First-principles data

a-O66.67Te33.33, Ta incorporated on the Te site, mean over sites / HSE06 (remark: this method failed its lab check; a learned potential made the glass; the carrier often lies away from the defect) / transition level above valence band (+1/0) 2.70 eV / transition level below conduction band (+1/0) 1.23 eV / transition level above valence band (0/-1) 2.26 eV / transition level below conduction band (0/-1) 1.66 eV / transition level above valence band (+1/-1) 2.48 eV / transition level below conduction band (+1/-1) 1.44 eV
amorphous HfSiO4, Ca on Hf's site, mean over sites / HSE06 (remark: this method failed its lab check; a learned potential made the glass) / transition level above valence band (0/-1) 2.02 eV / transition level below conduction band (0/-1) 3.92 eV / transition level above valence band (-1/-2) 1.75 eV / transition level below conduction band (-1/-2) 4.19 eV / transition level above valence band (0/-2) 1.89 eV / transition level below conduction band (0/-2) 4.05 eV
a-Al40O60, P incorporated on the Al site, mean over sites / r²SCAN (remark: the same calculation in HSE06 failed its lab check; a learned potential made the glass) / transition level above valence band (+2/+1) 3.02 eV / transition level above valence band (+1/0) 1.50 eV / transition level above valence band (0/-1) 4.32 eV / transition level above valence band (+2/0) 2.26 eV
a-O66.67Si16.67Zr16.67, vacancy on the O site, mean over sites / HSE06 (remark: this method failed its lab check; a learned potential made the glass) / transition level above valence band (+2/+1) 4.34 eV / transition level below conduction band (+2/+1) 1.23 eV / transition level above valence band (+1/0) 3.73 eV / transition level below conduction band (+1/0) 1.83 eV / transition level above valence band (0/-1) 5.02 eV / transition level below conduction band (0/-1) 0.55 eV
amorphous SiO2, Pt on Si's site, mean over sites / HSE06 (remark: this method failed its lab check; a learned potential made the glass; HSE06 spreads holes too much in silica) / transition level above valence band (+1/0) 1.14 eV / transition level below conduction band (+1/0) 6.36 eV / transition level above valence band (0/-1) 3.50 eV / transition level below conduction band (0/-1) 3.99 eV / transition level above valence band (-1/-2) 5.22 eV / transition level below conduction band (-1/-2) 2.28 eV
a-O66.67Zr33.33, Te incorporated on the Zr site, mean over sites / HSE06 (remark: this method failed its lab check; a learned potential made the glass) / transition level above valence band (+2/+1) 2.68 eV / transition level below conduction band (+2/+1) 2.53 eV / transition level above valence band (+1/0) 1.68 eV / transition level below conduction band (+1/0) 3.53 eV / transition level above valence band (0/-1) 4.41 eV / transition level below conduction band (0/-1) 0.80 eV
a-Al25Hf12.5O62.5, Ca incorporated on the Al site, mean over sites / r²SCAN (remark: the same calculation in HSE06 failed its lab check; a learned potential made the glass) / transition level above valence band (0/-1) 0.36 eV
a-Al20La20O60, Si incorporated on the O site, mean over sites / r²SCAN (remark: the same calculation in HSE06 failed its lab check; a learned potential made the glass) / transition level above valence band (+2/+1) 3.42 eV / transition level above valence band (+1/0) 2.95 eV / transition level above valence band (0/-1) 3.62 eV / transition level above valence band (-1/-2) 3.08 eV / transition level above valence band (+2/0) 3.19 eV / transition level above valence band (0/-2) 3.35 eV
amorphous HfO2, Ti on Hf's site, mean over sites / HSE06 (remark: this method failed its lab check; a learned potential made the glass) / transition level above valence band (+1/0) 0.71 eV / transition level below conduction band (+1/0) 4.91 eV / transition level above valence band (0/-1) 3.83 eV / transition level below conduction band (0/-1) 1.79 eV / transition level above valence band (-1/-2) 5.19 eV / transition level below conduction band (-1/-2) 0.43 eV
a-N40O20Si40, Si antisite on the N site, mean over sites / HSE06 (remark: this method failed its lab check in oxides; a learned potential made the glass) / transition level above valence band (+2/+1) 0.35 eV / transition level below conduction band (+2/+1) 4.33 eV / transition level above valence band (+1/0) 1.88 eV / transition level below conduction band (+1/0) 2.81 eV / transition level above valence band (0/-1) 1.94 eV / transition level below conduction band (0/-1) 2.74 eV
a-O71.43Ta28.57, Zr incorporated on the Ta site, mean over sites / HSE06 (remark: this method failed its lab check; a learned potential made the glass) / transition level above valence band (0/-1) 0.98 eV / transition level below conduction band (0/-1) 3.91 eV
amorphous In2O3, Sb on In's site, mean over sites / HSE06 (remark: this method failed its lab check; a learned potential made the glass; often metastable) / transition level above valence band (+2/0) 2.58 eV / transition level below conduction band (+2/0) -0.45 eV